DFT results

Compound  Symmetry  Case  expt.  Method  Result
rock-salt MgO  -  (001) in-plane biaxial strain of -1%  unstrained MgO (periclase, Fm-3m): Debye temperature 946 K (single crystal); unstrained MgO (rock salt, Fm-3m): longitudinal speed of sound 9.696 km/s (293 K, Hill average of single-crystal constants, resonance), transverse speed of sound 6.049 km/s (300 K, Hill average of single-crystal elastic constants, ultrasonic pulse)  GGA-PBEsol  vL (polycrystal) 9.685 km s⁻¹; aggregate shear-wave velocity VS 5.991 km s⁻¹; θD from elastic constants 937.4 K
cubic AlRuTi2  Fm-3m, No. 225  -  -  GGA-PBE  average DOS within approximately ±0.2 eV of the Fermi level 0.928 states/eV per atom; average Fermi velocity 2.327 10⁵ m/s
trigonal GeSi3  P3m1, No. 156  -  -  GFN1-xTB (tight binding)  hole eff. mass (directional harmonic avg.) 0.320 m0
trigonal Mg3Sb2  P-3m1, No. 164  at 2 GPa  -  GGA-PBEsol  ΔV/V0 -3.975 %